First-principles data

crystal & space group & system & theory & remark & defect formation enthalpy ΔHf [eV] \\
\hline
Ta4Nb4AsP7 & #8 & neutral Nb vacancy defect (VNb) (site 4 of 4), 32-atom cell, μi = μi(pure element) & WC & doubtful: it includes the strain energy of another functional's geometry & 4.76 \\
ordered Ta0.5Nb0.5Ru3 & #139 & neutral Ta vacancy defect (VTa), 32-atom cell, μi = μi(pure element) & r²SCAN+SOC & doubtful: it includes the strain energy of another functional's geometry & 4.53 \\